Simulation summary

orthorhombic CaZrO3 [Pnma], Au substituting for Zr, 1 in 8; r2SCAN (remark: doubtful: two programs disagree under PBEsol); ΔE_sub: 11.96 eV